Simulation summary

compound	symmetry	functional	distance to the next valence band [eV]
monoclinic Tl2PbIn2Br6	C2/m	r2SCAN+rVV10	0.27
K2ZrTe3	P21/c	r2SCAN+rVV10	0.00
CaAg2ZrF8	I-4	r2SCAN	0.22
orthorhombic YNbIr2Sb2	Pmn2_1	r2SCAN	0.20
triclinic AsCl11	P-1	r2SCAN+rVV10	0.08
tetragonal Sr3ZnON2	P4/mmm	r2SCAN	0.00
orthorhombic Rb3PS4	Pnma	r2SCAN+rVV10	0.00
H2BOF3	P21/c	r2SCAN+rVV10	0.00